Computed values

Task: estimate the r2SCAN meta-GGA result for Cl solute at the Σ7(321)[$\bar{1}$11] STGB of fcc Rh (substitutional at a Rh site 1.8 Å from the GB plane, one solute per 0.81 nm²) (remark: this method missed its lab check).
Answer: impurity segregation energy with respect to the substitutional position in bulk Rh (negative = attractive) -0.92 eV